{"formula": "otherwise H-terminated Si(001)-2×1", "case": "band of the Ge-Si stretch of SiH3 bonded to Ge (mixed with the motion of the slab's own bonds; one mode per cell) at the reacting site after the step SiH3Cl(g) → SiH3* + Cl* (at the two atoms of one dimer (bare Ge and bare Ge)), 2.4 nm² cell", "xc": "r2SCAN+rVV10", "remark": "not checked against measurements; this method's intensities are noisy on Si and Ge, and weak ones by twofold or more; the product may have lower forms", "IR band intensity per simulation cell (electric field along the surface normal) [km/mol]": 0.2}
{"formula": "hydroxylated monoclinic HfO2(-111) with terminal and bridging OH densities of 2.3 and 2.3 nm⁻² respectively", "case": "band of the torsion of OH bonded to Hf (mixed with the bend of OH bonded to Hf; 2 modes per cell) at the reacting site after the step Mo(CO)6 → Mo(CO)5* + CO, 1.3 nm² cell", "xc": "rev-vdW-DF2", "remark": "not checked against measurements; the product may have lower forms; less sure, as it couples to atoms that were held", "IR band intensity per simulation cell (electric field along the surface normal) [km/mol]": 47}
{"formula": "hydroxylated (0001) surface of α-Al2O3 at a bridging OH coverage of 15.3 nm⁻²", "case": "band of the O-H stretch of weakly hydrogen-bonded OH bonded to two Al (3 modes per cell) at the reacting site after the step O-H* + MoCl5 → O-MoCl4* + HCl, 1.4 nm² cell", "xc": "r2SCAN+rVV10", "remark": "not checked against measurements; the product may have lower forms", "IR band intensity per simulation cell (electric field along the surface normal) [km/mol]": 270}
{"formula": "amorphous SiO2 surface with 4.1 OH groups per nm²", "case": "band of the C-C stretch of CH bonded to two C and Hf (mixed with the skeletal bend at Hf bonded to five C, two N and O; the lower in wavenumber of 2 such; one mode per cell) at the reacting site before the step O-H* + O-Hf(C5H5)(NMe2)2* → (O)2Hf(C5H5)(NMe2)* + HNMe2 (earlier: HfCp(NMe2)3 binds at O-H and loses NMe2 as HNMe2), 1.5 nm² cell", "xc": "PBEsol", "remark": "not checked against measurements; one small patch, and a learned potential made the glass; rough, from few k-points", "IR intensity per cell summed over both in-plane directions [km/mol]": 0.1}
{"formula": "β-Si3N4(0001) (NH2: 6.0 nm⁻², NH: 6.0 nm⁻²)", "case": "band of the symmetric N-H stretch of NH2 bonded to Mo (one mode per cell) at the reacting site after the step N-MoCl4* + NH3 → N-MoCl3(NH2)* + HCl (earlier: MoCl5 binds at N-H and loses Cl as HCl; one surface proton had also moved), 1.5 nm² cell", "xc": "r2SCAN+rVV10", "remark": "not checked against measurements; the product may have lower forms", "IR band intensity per simulation cell (electric field along the surface normal) [km/mol]": 3.9}
{"formula": "AlN(10-10), with one F on each top Al and one H on each top N", "case": "band of the bend of NH bonded to three Al (12 modes per cell), 0.9 nm² cell", "xc": "PBEsol", "remark": "not checked against measurements", "IR band intensity per simulation cell (electric field along the surface normal) [km/mol]": 30}